{"formula": "MnCl2 surface with (10-14) orientation", "case": "reaction Mn(N2H4)* + N2H4(g) → Mn(N2H4)2* at a top Mn atom (originally bonded to 5 Cl), 1.58 nm² cell", "xc": "HSE06-D3(BJ)//r2SCAN+rVV10", "remark": "not checked against measurements", "energy change on ligand uptake [eV]": -1.44}
{"formula": "beta-Si3N4", "sg": "P63/m", "case": "Ti on Si's site next to a vacancy of N, in its lowest form at each charge", "xc": "DD-r2SCAN", "remark": "not checked against measurements", "ΔV_rel (q = -1, E_F = E_V) [Å^3]": 3.3, "relaxation volume for q = -1, E_F at the CBM [Å^3]": 1.0, "change in formation energy per unit tensile biaxial strain in the (001) plane for charge state -1 with the Fermi level at the valence band maximum [meV/%]": -68, "minimum ∂E_form/∂ε over orientations, uniaxial tension along [100] with lateral relaxation, charge state -1, Fermi level at E_v [meV/%]": -89, "upper limit over orientations of the formation energy vs. tensile strain slope, uniaxial stress along [100], charge -1, Fermi energy at the valence band edge [meV/%]": 21}
{"formula": "W/o-Hf0.5Zr0.5O2/W stack in short circuit ((001)-oriented Pca2_1 film, (110)-oriented metal)", "case": "8 cation planes thick, ordered alloy, bcc W strained to fit the film, abrupt single-domain model, polarization counted from cubic fluorite, with Pt in place of the metal of the electrode's first plane at its top interface, at the bottom electrode", "xc": "TASK on r2SCAN+rVV10 geometries", "remark": "the same calculation in r2SCAN+rVV10 missed its lab check; an electrode reconstructed; includes any change in the interface's bonding", "ΔΦ_B for electrons (P away from electrode − P toward electrode) [eV]": -0.32}
{"formula": "cubic elemental tantalum", "sg": "Im-3m, cubic", "case": "Zn randomly substituted for Ta, 3.0 per 100 lattice sites", "xc": "PBEsol", "typical spacing from one zinc atom to the closest other zinc atom [Å]": 4.69, "typical distance d(Zn–Ta) to the closest Ta atom [Å]": 2.83, "typical spacing from one tantalum atom to the closest other tantalum atom [Å]": 2.81}
{"formula": "wurtzite AlN", "sg": "P63mc", "case": "Ca on Al's site next to Hf on Al's site, charge -1, spin 1/2, about C1 symmetry, nucleus: Al with 4 N at 1.81 to 1.90 Å, 3.29 Å from the atom with the most spin", "xc": "PBEsol on HSE06 geometries", "²⁷Al nuclear quadrupole coupling constant (NQCC) [MHz]": -3.68, "atomic spin population (Voronoi partitioning) [electrons]": 0.009}
{"formula": "α-aluminum(III) oxide", "case": "Mo_i defect, charge +1, spin 1/2, about Ci symmetry", "xc": "r2SCAN on HSE06 geometries", "combined contribution of all aluminum atoms to the net spin magnetisation [electrons]": 0.03, "combined contribution of all molybdenum atoms to the net spin magnetisation [electrons]": 0.76, "combined contribution of all oxygen atoms to the net spin magnetisation [electrons]": 0.21}
{"formula": "amorphous InGaO_x (In/Ga = 2/1)", "case": "O atom (bonded to 3 In and 1 Ga; 3.07 Å from the defect) at interstitial H (charge -1; as H on metal; nearest metals Ga at 1.8 Å, In at 1.9 Å, Ga at 2.5 Å, Ga at 2.9 Å and Ga at 3.1 Å)", "xc": "r2SCAN", "remark": "such values missed their lab check; a learned potential made the glass; usually not the lowest form at this charge", "¹⁷O C_Q [MHz]": 4.40, "η (EFG)": 0.39}
{"formula": "argutite (germanium(IV) oxide)", "case": "Zn_Ge defect, net spin 1 μB at charge -1 and 0 μB at charge -2", "xc": "HSE06 + one-dimensional multiphonon theory", "remark": "from an extrapolated curve; other routes probably dominate; such values missed their lab check badly, and real capture can be far faster", "direct multiphonon-emission cross section for valence-band hole capture at 300 K, q = -2 [cm²]": 4.3e-22, "direct multiphonon-emission cross section for valence-band hole capture at 150 K, q = -2 [cm²]": 8.1e-22, "direct multiphonon-emission cross section for valence-band hole capture at 450 K, q = -2 [cm²]": 3.1e-22, "direct multiphonon rate coefficient for hole capture at T = 300 K into the defect with initial charge q = -2 [cm³/s]": 4.4e-15, "activation energy of the hole capture cross section near 300 K for charge state -2 [eV]": -0.02}
{"formula": "one Cl atom on free-standing monolayer h-BN with a four-atom hole (one N and its three neighbours) whose 6 rim atoms each carry one H", "xc": "rev-vdW-DF2 on r2SCAN+rVV10 geometries", "remark": "barely checked against measurements", "adsorption energy at the most favorable site (isolated-atom reference, positive if exothermic) [eV]": 1.03, "relative energy at the most stable site, ½ Cl2 reference [eV]": 0.38, "deepest-site energy referenced to an adatom on the defect-free sheet [eV]": -0.29}
{"formula": "polar Pca2_1 Hf0.5Zr0.5O2(001) slab between the Ta faces of two TaN(111) electrodes shorted together", "case": "8 cation planes thick, ordered alloy, rock-salt TaN strained to fit the film, abrupt single-domain model, polarization counted from cubic fluorite, with 1/2 O removed and 1/2 N added for each outermost cation at its top interface, polarized toward the top interface", "xc": "RPBE on r2SCAN+rVV10 geometries", "remark": "not checked against measurements; an electrode reconstructed; an electrode reconstructed in the reference capacitor; includes any change in the interface's reconstruction", "energy change from the stoichiometric interface (relative to O2 and N2 at 0 K, uncorrected) [eV per O replaced]": 2.36}
{"formula": "lone Pd adatom on a coherently strained 2 ML Pd overlayer on Mo(110)", "xc": "transition-state theory on PBEsol with r2SCAN+rVV10's prefactor", "remark": "not checked against measurements; the adatom is partly embedded, or the surface buckles under it; probably depends on the cell's size; the added element's arrangement is assumed; the prefactor is assumed, and may be tenfold off", "per-path rate constant for adatom exchange with a surface atom at 25 °C [s⁻¹]": 7.2e-06, "per-path rate constant for adatom exchange with a surface atom at 100 °C [s⁻¹]": 0.025, "per-path rate constant for adatom exchange with a surface atom at 250 °C [s⁻¹]": 270, "per-path rate constant for adatom exchange with a surface atom at 400 °C [s⁻¹]": 46000}
{"formula": "decomposition of surface-bound HCHO to surface-bound HCO and H on Rh(111) with 3.0 coadsorbed CH2CHCH2 per nm²", "case": "1.01 nm² cell", "xc": "harmonic transition-state theory on RPBE//rev-vdW-DF2", "remark": "any barrier to entering the layer is left out", "log10 of the unblocked reaction probability per gas-surface encounter at 300 °C (no blocking by the layer)": -4.5}
{"formula": "zinc-blende gallium monoarsenide", "case": "C_As–V_As, net spin 0 μB at charge 0 and 1 μB at charge -1, in a metastable form at charge 0", "xc": "HISS + one-dimensional multiphonon theory with HSE06 coupling", "remark": "one charge is never the lowest (negative U); such values missed their lab check badly, and real capture can be far faster", "direct multiphonon electron capture cross-section at 300 K, charge state 0 [cm²]": 3.3e-15}
{"formula": "the aqueous cleavage of the Si-N bond of Si(NH2)F2-N(SiH3)2 (a cluster model of silicon nitride) by HF with HCl", "case": "3 further explicit waters, etchant at 1 mol/L, its parts already together, associative path", "xc": "ωB97M-V/SMD//B3LYP-D4", "remark": "this method missed its lab check", "Gibbs free energy of the fourth intermediate (adduct) relative to the separated reactants at 25 °C [kJ mol⁻¹]": -77.6, "ΔG of the product complex vs. separated reactants (25 °C) [kJ mol⁻¹]": -86.5}
{"formula": "4H-carborundum", "case": "Cl_C–Ga_Si, 4H polytype, charge -1, spin 1/2, on the hexagonal site of C and the hexagonal site of Si, about C1 symmetry, nucleus: Si with 4 C at 1.88 to 1.89 Å and 1 Si at 2.64 Å, 2.64 Å from the atom with the most spin", "xc": "HSE06", "atomic spin population (Voronoi partitioning) [electrons]": 0.057, "local s-channel spin population (PAW-sphere projection) [electrons]": 0.003, "PAW-sphere p spin population of the atom [electrons]": 0.002, "d-orbital spin population in the atom's PAW sphere [electrons]": 0.014}
{"formula": "heavily Te-doped Si3Ge (P-4m2) with 1.04% substitution on the Si sublattice (3.8×10²⁰ cm⁻³)", "case": "ordered alloy, periodic array of neutral dopants, site beside 2 Si and 2 Ge, at the undoped r2SCAN lattice, site symmetry mm2, no spin-orbit coupling", "xc": "LAK on r2SCAN geometries", "remark": "not checked against measurements; another form is close in energy, and other methods may prefer it; its carriers are neither clearly free nor bound", "energy of the conduction valley at 0.33 along Γ→Z above the CBM, undoped host [eV]": 0.156, "variation with doping of E_c − E_CBM for the valley at 0.33 of the way from Γ to Z [eV]": -0.051}
{"formula": "reactant complex of the gas-phase reaction HfCpCl3 + Si(OH)3(Si(OH)3) → Hf(Si(OH)3)Cl3 + Si(OH)3(cyclo[CHCHCHCHCH])", "case": "singlet; second reactant: a molecular model of an oxygen vacancy, which is an Si-Si bond; surface modeled: silica", "xc": "ωB97X-D3(BJ)", "Hf–C distance (bond broken in the reaction) [Å]": 2.48, "Hf-C Mayer bond order (bond broken by the reaction)": 1.94, "Si···Si separation for the bond broken by the reaction [Å]": 2.31, "Mayer bond index of the scissile Si–Si bond": 0.89, "d(Hf–Si) for the bond formed by the reaction [Å]": 3.60, "Mayer bond order of the new Hf–Si bond made by the reaction": 0.00}
{"formula": "rhombohedral lanthanum aluminium oxide", "case": "Er_Al defect", "xc": "HSE06", "d_min(Er–O), q = +1 [Å]": 2.10, "Er displacement from the ideal lattice site, charge state +1 [Å]": 0.04, "d_min(Er–O), q = 0 [Å]": 2.11, "Er displacement from the ideal lattice site, charge state 0 [Å]": 0.00}
{"formula": "an O vacancy in amorphous Ga-Sn oxide (Ga:Sn = 1:1)", "case": "mean over sites", "xc": "HSE06 (relaxed in HSE06)", "remark": "a learned potential made the glass; probably too shallow; leaves out levels buried in the valence band, so may be too shallow; some of its traps are shallow in r2SCAN, and may ionise in a larger cell", "filled KS defect level referenced to the conduction-band minimum, charge 0 [eV]": -1.81}
{"formula": "monoclinic HfO2", "sg": "P21/c", "case": "Mg on Hf's site next to Mg on Hf's site, in its lowest form at each charge", "xc": "HSE06", "remark": "not checked against measurements", "change in charged-state formation energy at E_F = VBM, q = -2, hydrostatic ΔV/V = -1.5% [meV]": 20, "change in charged-state formation energy at E_F = VBM, q = -2, hydrostatic ΔV/V = +1.5% [meV]": 22, "E_form(ε_biax = -2%) − E_form(ε_biax = 0), (001) plane, q = -2, E_F = E_V [meV]": 84, "E_form(ε_biax = +2%) − E_form(ε_biax = 0), (001) plane, q = -2, E_F = E_V [meV]": -114, "ΔE^f (q = -2, E_F = E_v, σ ∥ [100], ε = -1%) [meV]": 94, "ΔE^f (q = -2, E_F = E_v, σ ∥ [100], ε = +1%) [meV]": -90}
{"formula": "amorphous InZnO_x (In/Zn = 1/1)", "case": "In atom (bonded to 5 O; to 6 O without the defect; 2.35 Å from the defect) at an O vacancy with one H 3.6 Å away (charge -1; as H on metal; the missing O was bonded to 1 In and 3 Zn; the metals nearest to the vacant site are In at 2.0 Å, Zn at 2.1 Å, In at 2.4 Å, In at 2.6 Å and Zn at 3.1 Å)", "xc": "HSE06 on r2SCAN geometries", "remark": "such values missed their lab check, which had only other elements; a learned potential made the glass; it may ionize in a larger cell; metals trap two of the electrons, and in HSE06 such forms are almost never as stable as charge +1", "quadrupole coupling constant C_Q of ¹¹⁵In [MHz]": 231}
{"formula": "M-phase (P21/c) Hf0.5Zr0.5O2 (001) film with 6 layers of metal ions and vacuum on both sides", "case": "Hf and Zr in alternate planes, with 4 H2O taken up on each face per 27 Å² cell", "xc": "r2SCAN+rVV10", "remark": "not checked against measurements; some molecules are loosely bound and turn easily; sensitive to the arrangement of H; the k-mesh can miss a band edge", "surface ionization potential on the side where the vacuum level lies lower [eV]": 6.75, "electron affinity relative to the lower of the film's two vacuum levels [eV]": 2.36}
{"formula": "CuAu-I ordered InGaAs2", "sg": "P-4m2", "case": "Nb on Ga's site, an ordered alloy, in its lowest form at each charge", "xc": "r2SCAN", "remark": "not checked against measurements", "minimum principal component of the elastic dipole tensor, charge state +1, Fermi level at the valence band maximum (positive for expansion) [eV]": 0.8, "intermediate principal double-force moment of the defect (elastic dipole, positive = expansive), charge +1, Fermi level at the top of the valence band [eV]": 4.8, "P_1 in the +1 charge state for E_F = E_v (elastic dipole principal values ordered P_1 ≥ P_2 ≥ P_3, positive for dilatation of the crystal) [eV]": 4.8}
{"formula": "SiH4(ads) on TaSi2(10-12) (Si-term., 3.9 N(CH3)2/nm² preadsorbed)", "case": "1.53 nm² cell", "xc": "rev-vdW-DF2", "remark": "this method missed its lab check on clean surfaces; the layer rearranges into a higher form than its reference, and a lower one may exist", "E_ad (negative = bound) [eV]": -0.24}
{"formula": "amorphous SiO2 at a free-OH density of 1.4 nm⁻²", "case": "reaction Si* + Hacac(g) → Si(acac)* + H* (on O) at a top Si atom (originally bonded to 4 O), 1.45 nm² cell", "xc": "rev-vdW-DF2//r2SCAN+rVV10", "remark": "not checked against measurements; another Si also takes a fifth neighbour, which the equation doesn't show; one patch of a glass that a learned potential made; the site is in a strained three-membered ring; the surface is metastable, as it has a lower form", "energy change on ligand uptake [eV]": -1.88}
{"formula": "TiTaN2", "sg": "I41/amd", "case": "Nb on Ta's site, an ordered alloy", "xc": "r2SCAN", "net Bader charge of niobium [e]": 1.62, "magnetic moment on the Nb atom [Bohr magnetons]": 0, "trace of the relaxation volume tensor [Å^3]": 1.7, "shortest Nb-N interatomic distance [Å]": 2.21}
{"formula": "Zr(CH3O)(MeCp)2(CH3) adsorbed on Al-terminated D023-ZrAl3(110)", "xc": "detailed balance with unit sticking on r2SCAN+rVV10//rev-vdW-DF2", "remark": "the same calculation in rev-vdW-DF2 missed its lab check on binding energies", "base-10 logarithm of the desorption rate constant in s⁻¹ at 200 °C": 5.7, "base-10 logarithm of the desorption rate constant in s⁻¹ at 300 °C": 8.2, "base-10 logarithm of the desorption rate constant in s⁻¹ at 400 °C": 9.9}
{"formula": "a bilayer of GaSe-type In2SSe (S-In-In-Se from the bottom) on InSe sliding from AbbA BaaB to AbbA CbbC stacking", "case": "sites lettered from the bottom, anions in capitals, strained to a common lattice", "xc": "r2SCAN+rVV10", "remark": "not checked against measurements", "interlayer binding energy (in AbbA BaaB stacking) [meV/Å²]": 14.91, "E_barrier for interlayer sliding out of AbbA BaaB stacking [meV per unit cell]": 20.58, "sliding barrier per area (out of AbbA BaaB stacking) [meV/Å²]": 1.511, "sliding barrier out of AbbA CbbC stacking [meV per unit cell]": 18.57, "peak interlayer shear stress (out of AbbA BaaB stacking) [MPa]": 312}
{"formula": "p(2×2) asymmetric-dimer phase of clean Si0.5Ge0.5(100)", "case": "O atom (bonded to 2 Si of the surface) of reacted O2 (split into O (on Si) and O (on Ge and Si)), coverage 0.82 per nm²", "xc": "HSE06 ΔSCF on r2SCAN+rVV10 geometries", "remark": "one random arrangement of the alloy; other products may be lower", "O 1s core-level binding energy (CLBE, from the surface's pre-adsorption vacuum level, aligned to one measured peak) [eV]": 535.69}
{"formula": "CoSi2", "sg": "Fm-3m", "case": "added Ar atom, having taken the site of one Co, which it pushed off", "xc": "LAK + defect scattering theory", "remark": "not checked against measurements; less reliable, as a host atom has left its site; probably only metastable against splitting into two defects", "dρ_0/dc (c → 0) [μΩ cm per at.%]": 25.8}
{"formula": "cubic magnesium cadmium telluride Mg3CdTe4", "sg": "P-43m, cubic", "case": "Sb_Te defect, an ordered alloy", "xc": "HSE06", "remark": "not checked against measurements", "ZPL position for electron capture by a center of charge 0 [eV]": 1.83, "structural relaxation energy after a defect of charge 0 captures an electron [eV]": 0.43, "mean phonon energy ħω for electron capture at q = 0 [meV]": 25, "S (Huang–Rhys, lower bound) for e⁻ capture at q = 0": 17.4, "classical barrier for nonradiative electron capture in the 0 charge state [eV]": 1.15, "emission peak energy for radiative electron capture in charge state 0 [eV]": 1.41}
{"formula": "single Cu adatom on Al(111) with 0.25 ML Bi substituted into the top layer", "xc": "PBEsol", "remark": "not checked against measurements; a lower route may have been missed; the adatom is metastable, as it's lower once it enters or rearranges the surface; the adatom is partly embedded, or the surface buckles under it; the added element's arrangement is assumed", "activation energy for adatom hopping along the easiest direction [eV]": 0.646}